Computed values

We ran r²SCAN on VTi5C3 (#12) (remark: 73% if the elements aren't told apart) and found that its relative area of the most exposed facet family in the Wulff construction is 48.9 %.